Calculations on LiCaMgSiN3 [C2/m] (at 600 K) with r²SCAN yield a cubic anharmonic force as a percentage of the harmonic force at classical thermal displacements of 20, a percent 4-phonon contribution to τ⁻¹ of heat-carrying phonons of 18 and an off-diagonal contribution to lattice thermal conductivity in percent of 29.

With r²SCAN+rVV10, we obtain for o'-P2O5 [Pnma] (at a temperature of 300 K) a cubic anharmonic force as a percentage of the harmonic force at classical thermal displacements of 13, a percent 4-phonon contribution to τ⁻¹ of heat-carrying phonons of 13 and an off-diagonal contribution to lattice thermal conductivity in percent of 4.

With r²SCAN+rVV10, we obtain for NiBSe3 [C2/m] (at a temperature of 600 K) a cubic anharmonic force as a percentage of the harmonic force at classical thermal displacements of 21, a percent 4-phonon contribution to τ⁻¹ of heat-carrying phonons of 6 and an off-diagonal contribution to lattice thermal conductivity in percent of 1.

With r²SCAN, we obtain for SrB4O7 [Pmn2_1] (at a temperature of 600 K) a cubic anharmonic force as a percentage of the harmonic force at classical thermal displacements of 14, a percent 4-phonon contribution to τ⁻¹ of heat-carrying phonons of 8 and an off-diagonal contribution to lattice thermal conductivity in percent of 14.

Calculations on double perovskite Ba2ScNbO6 [Fm-3m] (at 600 K) with r²SCAN yield a cubic anharmonic force as a percentage of the harmonic force at classical thermal displacements of 20, a percent 4-phonon contribution to τ⁻¹ of heat-carrying phonons of 15 and an off-diagonal contribution to lattice thermal conductivity in percent of 18.

Calculations on AgZn2AlS4 [I-42m] (at a temperature of 300 K) with r²SCAN yield a cubic anharmonic force as a percentage of the harmonic force at classical thermal displacements of 20, a percent 4-phonon contribution to τ⁻¹ of heat-carrying phonons of 23 and an off-diagonal contribution to lattice thermal conductivity in percent of 2.

With r²SCAN+U, we obtain for CaFe3O5 [Cmcm] (at a temperature of 300 K) a cubic anharmonic force as a percentage of the harmonic force at classical thermal displacements of 16, a percent 4-phonon contribution to τ⁻¹ of heat-carrying phonons of 9 and an off-diagonal contribution to lattice thermal conductivity in percent of 10.

Calculations on MgNi2O3 [P-3m1] (at 300 K) with r²SCAN+U yield a cubic anharmonic force as a percentage of the harmonic force at classical thermal displacements of 17, a percent 4-phonon contribution to τ⁻¹ of heat-carrying phonons of 5 and an off-diagonal contribution to lattice thermal conductivity in percent of 2.

Calculations on Ca2MnGeO6 [P2_1/c] (at a temperature of 300 K) with r²SCAN+U yield a cubic anharmonic force as a percentage of the harmonic force at classical thermal displacements of 15, a percent 4-phonon contribution to τ⁻¹ of heat-carrying phonons of 7 and an off-diagonal contribution to lattice thermal conductivity in percent of 10.

Calculations on Tl2Mn2O7 [Fd-3m] (at a temperature of 300 K) with r²SCAN+U yield a cubic anharmonic force as a percentage of the harmonic force at classical thermal displacements of 13, a percent 4-phonon contribution to τ⁻¹ of heat-carrying phonons of 14 and an off-diagonal contribution to lattice thermal conductivity in percent of 21.

Calculations on Ca5MgS6 [C2/m] (at a temperature of 300 K) with r²SCAN yield a cubic anharmonic force as a percentage of the harmonic force at classical thermal displacements of 17 and a percent 4-phonon contribution to τ⁻¹ of heat-carrying phonons of 17.

With r²SCAN, we obtain for ZnGeN2 [P2_1/c] (at a temperature of 300 K) a cubic anharmonic force as a percentage of the harmonic force at classical thermal displacements of 14, a percent 4-phonon contribution to τ⁻¹ of heat-carrying phonons of 4 and an off-diagonal contribution to lattice thermal conductivity in percent of 1.